{"compound": "gaseous SiHClBr", "system": "name: bromochlorosilyl radical", "method": "PBE0-D3(BJ)//ωB97X-D3(BJ)", "AIE [eV]": 7.80}
{"compound": "α-quartz SiO2", "system": "interstitial silver (Ag_i), charge 0, spin 1/2, about C2 symmetry, nucleus: O with 2 Si at 1.61 Å, 3.38 Å from the atom with the most spin, mean of 2 alike", "method": "PBEsol on HSE06 geometries", "remark": "this charge is never the stable one", "¹⁷O A_iso [MHz]": -10.7, "anisotropic ¹⁷O hyperfine coupling constant b (A∥ = a + 2b) [MHz]": -0.85, "e²qQ/h for ¹⁷O [MHz]": -5.16, "Voronoi spin population of the atom [electrons]": 0.014}
{"compound": "the reaction HI* + O* → OH* + I* on Mo(321)", "method": "RPBE//rev-vdW-DF2", "E_act vs. separately adsorbed reactants [eV]": 0.08}
{"compound": "N_O defect in a-In-Ga-Zn-O with a cation ratio of In:Ga:Zn = 1:1:4", "system": "at the oxygen site bound to gallium at 1.84 and 1.88 Å and to zinc at 2.02 and 2.25 Å prior to defect formation", "method": "HSE06 (relaxed in HSE06)", "remark": "a learned potential made the glass; not checked against measurements, and a related check on crystals missed; one site in one model; includes a lasting rearrangement of the glass", "acceptor level (−1/0) below Ec [eV]": 1.04, "transition level (−1/+1) above Ev [eV]": 1.69, "acceptor level (−1/0) above Ev [eV]": 1.39}